Calculated properties

* CaZrIn3Sn3 (P4mm): r²SCAN D(E) averaged from about 0.4 eV below to about 0.4 eV above E_F 0.458 states/eV per atom